Simulation summary

Within PBEsol, one Ru adatom on surface-alloyed Cu(111) (top-layer atomic ratio Ru:Cu = 1:3) (remark: the adatom is metastable, as it's lower once it enters or rearranges the surface; functionals disagree on its spin; the added element's arrangement is assumed) is found to have an exchange-reaction energy with a surface atom of -1.530 eV.
Within HSE06 on r2SCAN geometries, an In atom (bonded to 5 O at 2.04 to 2.21 Å) in amorphous In-Zn oxide (In:Zn = 2:1) (defect-free, quenched sample 3) (remark: such values missed their lab check, which had only other elements; a learned potential made the glass) is found to have a ¹¹⁵In NMR quadrupolar coupling parameter C_Q of 377 MHz.
a Si DB backed by three Si atoms near the Si(001)/HfO2 interface (0.7 Å into the Si from interface 2, the lower (001) face of Si against HfO2, total charge 0, reaction: Si-H → H in one of that atom's back bonds) was studied in r2SCAN (remark: one path at one site in one model; the same calculation in HSE06 missed its lab check), where its Ea (forward) equals 1.24 eV.
Within harmonic transition-state theory on RPBE//rev-vdW-DF2, the reaction MoO2Br2* → MoOBr2* + O* on Mo(321) precovered with 7.2 CO per nm² (1.11 nm² cell) (remark: the layer rearranges into a higher form than its reference, and a lower one may exist; it may split as it lands; may be too fast, as any rise to the separated fragments isn't counted) is found to have a 200 °C forward rate constant, log10(k/s⁻¹) of 6.1, a 300 °C forward rate constant, log10(k/s⁻¹) of 7.3 and a 400 °C forward rate constant, log10(k/s⁻¹) of 8.2.